DFT results

Crystal & Case & Method & Ti-F bond length (bond that breaks during the reaction) [Å] & Ti-F Mayer bond order (bond broken by the reaction) & B-H bond length (bond that breaks during the reaction) [Å] & B-H Mayer bond order (bond broken by the reaction) & d(Ti–H) for the bond formed by the reaction [Å] & Titanium-hydrogen bond order from Mayer analysis for the bond that the reaction forms \\
\hline
pre-reactive complex for gas-phase ligand exchange between TiHF3 and BH3 to form TiH2F2 and BH2F & singlet & ωB97X-D3(BJ) & 1.74 & 1.01 & 1.25 & 0.71 & 1.99 & 0.25 \\